[DFT-r2SCAN] (11-20) trigonal As2LaPd2Sr surface in P-3m1, 4.3 Å thick film: electronic DOS in a window of about ±0.2 eV centered on the Fermi energy = 1.159 states/eV per atom
[DFT-r2SCAN] (010) monoclinic Al2CFe2La2 surface in C2/m, 10.5 Å thick film: average nearest-neighbor distance = 2.194 Å, film thickness (nucleus to nucleus) = 8.360 Å, minimum interatomic distance = 1.729 Å
[DFT (LDA)] Cu2HgGeSe2Te2 in Fmm2, (110) surface, 6.0 Å film: conduction band minimum below the vacuum level = 4.52 eV
[DFT-r2SCAN] hexagonal MgNi in P6_3/mmc, C_i×, 36 atoms/cell: largest atomic shift in the host crystal = 0.414 Å
[DFT-r2SCAN] tetragonal BCr2, Mn_Cr, 1/16 substitution: substitution energy = 0.08 eV
[DFT-HSE06] (010) monoclinic In3S6Sc surface in P2_1/m, 5.7 Å thick film: calculated minimum direct band gap = 2.078 eV
[PET-OMat-S (machine-learned potential)] monoclinic Cu11Hf4Ni in Cm: compression modulus = 138 GPa
[rVV10] monoclinic Mo3S5Se3Ti in Cm, Se_S× (site 2 of 5), 24-atom supercell, elemental reference states: ΔEf = 0.53 eV
[DFT-HSE06] (110) cubic CuGaIrPd surface in F-43m, 10.6 Å thick film: calculated energy band gap = 0.00 eV
[HISS] tetragonal Cl2F2Fr2Hg in I4/mmm: electron effective mass = 0.48 m0
[DFT-HSE06] (010) monoclinic O4SiTi surface in P2_1/c, 8.8 Å thick film: calculated energy band gap = 3.99 eV
[BEEF-vdW] (100) monoclinic C6Hf2Nb3Ti surface in C2/m, 4.8 Å thick film (remark: doubtful: it includes the strain energy of another functional's geometry): surface energy σ = 3.53 J m⁻²
[vdW-DF3-opt2] tetragonal Al3Co2Ti in P4/mmm, Zn_Al (8-fold site), 1/12 substitution: electronic DOS in a window of about ±0.4 eV centered on the Fermi energy = 0.615 states/eV per atom
[DFT-r2SCAN] InS2Sc, (11-20)-cut slab, about 7 Å thick, orientation given in the ordered crystal's axes, with oxygen in place of the outermost sulfur: E_vac − E_VBM = 4.64 eV
[DFT-PBEsol] AgBiMg, (110)-cut slab, thickness ~12 Å, Cu replacing the outermost Ag atoms: average nearest-neighbor distance = 2.737 Å, z_max − z_min of the atomic positions = 9.700 Å, first-neighbor distance from a substitutional site to the film's host atoms = 2.533 Å
[DFT-r2SCAN] hexagonal Ag2In in P-6m2, Zn_In (site 1 of 3), 1/16 substitution: a-axis lattice constant = 3.086 Å, c = 27.93 Å, average of the 12 shortest interatomic distances from the doping site = 2.970 Å, relative change in mean atomic volume = -1.040 %
[DFT-HSE06] KNa4I5 in Immm: volume = 36.5 Å^3/atom
[DFT-HSE06] trigonal F6GaNaSr in P312, O_F, 5.56% O-doped: calculated widest band gap in the vicinity of the Fermi level = 3.963 eV, calculated E_LUMO − E_HOMO = 3.963 eV, total spin magnetic moment of the cell = 1 μ_B, highest spin magnetic moment among all atomic sites = 0.842 μ_B
[r2SCAN+rVV10] monoclinic Rh7V3 in C2/m: heat of formation = -0.40 eV/atom
[PET-OMAD-S (machine-learned potential)] cubic MgPdRhZn in F-43m, Cd_Mg, 1/8 substitution: substitution energy = 0.83 eV
[PET-OMat-S (machine-learned potential)] rhombohedral ordered Ag3In0.5Al0.5 in R-3, V_In×, 32-atom supercell, elemental reference states: ΔEf = 1.08 eV
[HSE06+D3(BJ)] Ga3AlTeSe3 in P3m1: calculated widest band gap in the vicinity of the Fermi level = 1.393 eV, calculated E_LUMO − E_HOMO = 1.393 eV
[DD-r2SCANH] WMo3S3Se5 in Pm, Sb substituting for Se (site 4 of 5), 1 in 10: calculated E_LUMO − E_HOMO = 0.000 eV
[DFT-r2SCAN] (11-20) rhombohedral AsBi2S surface in R-3m, 8.0 Å thick film: average nearest-neighbor distance = 2.750 Å, film thickness (nucleus to nucleus) = 6.271 Å, minimum interatomic distance = 2.734 Å
[optB88-vdW] (11-20) rhombohedral NV2Zn surface in R-3m, 4.3 Å thick film: electronic DOS in a window of about ±0.2 eV centered on the Fermi energy = 0.697 states/eV per atom
[DFT (LDA)] (11-20) wurtsalt N2ZnZr surface, 8.2 Å thick film (remark: doubtful: it includes the strain energy of another functional's geometry): surface energy σ = 1.74 J m⁻²
[SevenNet-l3i5 (machine-learned potential)] trigonal NbPtS6Sn in P3m1, V_S× (site 2 of 6), 36-atom supercell, elemental reference states (remark: doubtful: it includes the strain energy of another functional's geometry): ΔEf = 1.29 eV
[r2SCAN+SOC] Nb6FeSn2 in P31m, As substituting for Sn, 1 in 6: electronic DOS in a window of about ±0.4 eV centered on the Fermi energy = 0.661 states/eV per atom
[r2SCAN+rVV10] tetragonal Ga2S2Te in I4_1md, As_Ga, 1/12 substitution (remark: doubtful: it includes the strain energy of another functional's geometry): substitution energy = 2.87 eV
[DFT-r2SCAN] hexagonal Hf5Si3 in P6_3/mcm, In_Hf (15-fold site), 1/20 substitution: electronic DOS in a window of about ±0.4 eV centered on the Fermi energy = 0.474 states/eV per atom
[HSE03] (100) tetragonal Ag2AlBSe4 surface in I-4, 14.4 Å thick film: E_vac − E_VBM = 6.01 eV
[rVV10] orthorhombic Bi6GeO3S5 in Cmme, middle dopant pair (remark: doubtful: the cells may differ in a second way, such as a distortion that only some of them made, so their differences needn't come from the stated change): pair interaction energy (negative = attractive) = -0.184 eV